Computed values

* an antiparallel bilayer of HfSe2 in AbC AcB stacking, under a vertical pressure of 4 GPa, sites lettered from the bottom, anions in capitals: HSE06-D3(BJ) on r²SCAN+rVV10 geometries (remark: not checked against measurements) electrostatic potential difference (vacuum above minus vacuum below) 74.2 mV
* MoSe2 (bottom)/H-WSTe (top) bilayer with AbA BaB stacking and Te-W-S planes in ascending order, sites labeled bottom to top, uppercase for anions and lowercase for cations, strained to the same lattice parameter: HSE06-D3(BJ) on r²SCAN+rVV10 geometries (remark: not checked against measurements) electrostatic potential difference (vacuum above minus vacuum below) -1399.0 mV